Simulation summary

compound; symmetry; functional; result
trigonal NpHgAgCl6; P312; r²SCAN+rVV10; "magnitude of ms(Np) with SOC 3.40 μB; net μ_spin (SOC) 3.84 μB per formula unit"
Zr3AuZn2; P4/mmm; r²SCAN; "average Bader charge of Zr 1.23 e; average Bader charge of Au -1.52 e; average Bader charge of Zn -1.08 e"
rhombohedral SrZnC2O6; R-3; r²SCAN; "bulk modulus divided by modulus of rigidity 2.94; speed of longitudinal sound waves 5.95 km s⁻¹; transverse wave speed cT 2.88 km s⁻¹; mean acoustic wave velocity 3.23 km s⁻¹; θ_Debye 426 K; κL,min 1.3 W/(m K)"
monoclinic V2ZrSr3O9; C2; r²SCAN+U; "Zr 4d electron count per atom (filled states) 1.9; occupied Zr 4d band centre relative to the VBM -4.48 eV; V 3d electron count per atom (filled states) 2.9; occupied V 3d band centre relative to the VBM -3.73 eV; O 2p electron count per atom (filled states) 5.1; occupied O 2p band centre relative to the VBM -3.51 eV"